Task: estimate the rev-vdW-DF2 result for ordered MoSe1.5Te0.5 (#156) ((0001) biaxial strain, ε = +0.8%).
Answer: volume per atom 22 Å^3/atom

Q: What does GGA-PBEsol give for Ni5Ge2Si3 (C2/m)?
A: The volume per atom is 12 Å^3/atom.

Task: estimate the GGA-PBE result for Pb4SnSe5 (#139) (+1.6% [001] uniaxial strain).
Answer: cell length a 4.370 angstrom, lattice parameter c 31.44 angstrom, theoretical density 7.425 g cm⁻³, average nearest-neighbour interatomic distance 3.087 angstrom, shortest center-to-vertex distance in the Se coordination polyhedron 3.080 angstrom and d_max from Se to its first coordination shell 3.202 angstrom

Task: estimate the PBEsol0 result for Sc2GaN3 (P-3m1) (+1.2% biaxial strain in the (0001) plane).
Answer: computed minimum vertical band gap 3.902 eV

Q: What does GGA-PBEsol give for YAl5N6 (P2/m)?
A: The volume per atom is 9 Å^3/atom.

Q: What does GGA-PBEsol give for MnPtO3 (#161)?
A: The theoretical density is 9.105 g cm⁻³, the average nearest-neighbour interatomic distance is 1.986 angstrom, the cell length a is 5.213 angstrom, the lattice parameter c is 13.86 angstrom and the average Pt-site bond length (6 nearest neighbors) is 2.071 angstrom.

Q: What does SCAN give for NiCoB2 (#11) (remark: doubtful: it includes the strain energy of another functional's geometry)?
A: The E_form is -0.3 eV atom⁻¹.

Task: estimate the MACE-MPA-0 (machine-learned potential) result for HfZr3O8 (R-3m).
Answer: lowest zone-centre optic mode frequency (negative when imaginary) 77.17 cm-1

Q: What does GGA-PBE give for purple plague (gold dialuminide) (#225)?
A: The theoretical density is 7.496 g cm⁻³, the average nearest-neighbour interatomic distance is 2.623 angstrom, the cell length a is 6.058 angstrom and the average Al-site bond length (4 nearest neighbors) is 2.623 angstrom.
Experiment gives it a density of 7.5 g/cm³ (C1) and a = 6 Å (face-centred cubic).

Task: estimate the HSE result for a sheet of CdTiCl6 (+1.6% biaxial strain in its plane).
Answer: computed minimum vertical band gap 3.388 eV

Q: What does GGA-PBEsol give for ordered CuInS0.5Se1.5 (#5) (remark: doubtful: the gap is so narrow that the bands may be crossed or inverted)?
A: The computed electronic band gap is 0.0 eV.
In the lab, CuInS0.5Se1.5 (alloy, I-42d) shows a band gap of 1.0 eV (film, spray pyrolysis).

Task: estimate the DFT-LDA result for ordered Sn0.5Ge0.5O (#129).
Answer: volume per atom 15 Å^3/atom